Computed values

According to DFT (PBEsol), TaMoCo6 in P4/mmm (at 7.5 GPa) has a volumetric change of -2.471 %.
According to PBE+D3(BJ), Ga2SeS in P-6m2 (at 2 GPa) has a volumetric change of -5.103 %.
At the PBE+D3(BJ) level, As1 Br1 W1 in P-6m2 (under an applied pressure of 6 GPa) shows a volumetric change of -7.321 %.
According to DFT (PBEsol), Al2Cu in I4/mmm (at 6 GPa) has a volumetric change of -4.985 %.
According to DFT (PBE), GaAlBN3 in P3m1 (at 1.5 GPa) has a volumetric change of -0.701 %.
According to DFT (PBEsol), the gadolinium yttrium nitride GdYN2 in P-6m2 (under an applied pressure of 5 GPa) has a volumetric change of -3.415 %.
According to DFT (PBE), Co4GeSi3 in R3 (at 3 GPa) has a volumetric change of -1.421 %.
At the DFT (PBEsol) level, the strontium zirconium niobium oxide Sr2ZrNbO6 in P4/mmm (under an applied pressure of 12 GPa) shows a volumetric change of -5.841 %.
According to DFT-LDA, the mercury zinc sulfide Hg6ZnS7 in I-4m2 (under an applied pressure of 1 GPa) has a volumetric change of -1.386 %.
According to DFT-LDA, Al4 C2 Ge1 in R3m (under an applied pressure of 12 GPa) has a volumetric change of -10.06 %.
According to DFT (PBE), the hafnium niobium nitride HfNb4N5 in I4/mmm (under an applied pressure of 12 GPa) has a volumetric change of -3.760 %.
According to rVV10, C3 Ge2 in R3m (under an applied pressure of 6 GPa) has a volumetric change of -5.671 %.
According to PBE+D3(BJ), Mo2 P1 S2 in R-3m (under an applied pressure of 1.5 GPa) has a volumetric change of -1.897 %.
At the PBE+D3(BJ) level, Pt2 Se4 Te2 V1 in P-3m1 (under an applied pressure of 2 GPa) shows a volumetric change of -2.972 %.
According to rev-vdW-DF2, ordered Ge0.2Si0.8C in R3m (under an applied pressure of 3 GPa) has a volumetric change of -2.119 %.
According to DFT (PBEsol), ordered Hf0.5Ti0.5O2 in I-4m2 (under an applied pressure of 2.5 GPa) has a volumetric change of -1.294 %.